DFT results

[HSE06 ΔSCF on r2SCAN+rVV10 geometries] a-SiO2 (4.1 Si-CH3/nm²), O atom (bonded to O and Si of the surface) of adsorbed atomic O, adsorbed at a surface density of 0.69 × 10¹⁴ per cm² (remark: its lab check passed, but had no case like this; one small patch, and a learned potential made the glass; at best metastable, as a reacted form is lower; a bond of the surface opens; less sure, as electrons probably drifted into a level that the hole pulls down): EB(O 1s) (adsorbate-free surface E_vac = 0, calibrated to one experimental line) = 538.23 eV, ΔBE(O 1s) vs. the substrate peak = 0.95 eV